Crystal & Symmetry & Theory & Remark & Result \\
\hline
MgYZnGa & F-43m, cubic & DFT (PBEsol) & - & shear modulus (VRH average) 37.47 GPa; E$_{VRH}$ 94.19 GPa; second-order elastic constant C$_{11}$ 105.6 GPa; second-order elastic constant C$_{12}$ 44.04 GPa; second-order elastic constant C$_{44}$ 42.72 GPa; ν$_{VRH}$ 0.257 \\
PdCu2In & P4/mmm & MACE-MPA-0 (machine-learned potential) & - & shear modulus (VRH average) 46.65 GPa; E$_{VRH}$ 123.8 GPa; second-order elastic constant C$_{11}$ 156.7 GPa; second-order elastic constant C$_{12}$ 107.6 GPa; second-order elastic constant C$_{13}$ 96.78 GPa; second-order elastic constant C$_{33}$ 155.3 GPa \\
KLa$_2$TaS$_4$O$_2$ & P-1, triclinic & MACE-MPA-0 (machine-learned potential) & - & shear modulus (VRH average) 23.77 GPa; E$_{VRH}$ 61.52 GPa; ν$_{VRH}$ 0.294; polycrystalline longitudinal sound velocity 4.160 km/s; polycrystalline shear wave velocity 2.247 km/s; Debye characteristic temperature from elastic data 261.8 K \\
elpasolite Cs2NaLuBr6 & Fm-3m & DFT (PBEsol) & - & shear modulus (VRH average) 9.73 GPa; E$_{VRH}$ 24.75 GPa; second-order elastic constant C$_{11}$ 37.55 GPa; second-order elastic constant C$_{12}$ 8.40 GPa; second-order elastic constant C$_{44}$ 7.38 GPa \\
La$_2$PdGa & Amm2, orthorhombic & SevenNet-l3i5 (machine-learned potential) & doubtful: it relaxed to a cell whose proportions differ from the given one's by over 8% & shear modulus (VRH average) 8.45 GPa; E$_{VRH}$ 24.06 GPa; ν$_{VRH}$ 0.423; polycrystalline longitudinal sound velocity 3.014 km/s; polycrystalline shear wave velocity 1.098 km/s; Debye characteristic temperature from elastic data 123.9 K \\
Na$_2$La$_4$Ta$_2$S$_{11}$O & P1, triclinic & MACE-MPA-0+D3(BJ) (machine-learned potential) & - & shear modulus (VRH average) 26.30 GPa; E$_{VRH}$ 68.99 GPa; max. Γ phonon freq. (computed cell) 657.3 cm^-1; NaLa$_2$TaO$_6$–NaLa$_2$TaS$_6$ mixing energy (P21/c endmembers as reference) 17.04 meV per atom; ν$_{VRH}$ 0.311; polycrystalline longitudinal sound velocity 4.354 km/s \\
Hf$_4$C$_2$SiSn & P-6m2, hexagonal & PET-OMAD-S (machine-learned potential) & - & shear modulus (VRH average) 87.67 GPa; E$_{VRH}$ 219.1 GPa; second-order elastic constant C$_{11}$ 245.5 GPa; second-order elastic constant C$_{12}$ 84.17 GPa; second-order elastic constant C$_{13}$ 99.39 GPa; second-order elastic constant C$_{33}$ 255.9 GPa \\
Y3LuO8 & Cm & MACE-MPA-0 (machine-learned potential) & - & shear modulus (VRH average) 55.53 GPa; E$_{VRH}$ 148.9 GPa; max. Γ phonon freq. (computed cell) 889.3 cm^-1; YO$_2$–LuO$_2$ mixing energy (C2/m endmembers as reference) 4.763 meV per atom; ν$_{VRH}$ 0.341; polycrystalline longitudinal sound velocity 6.160 km/s \\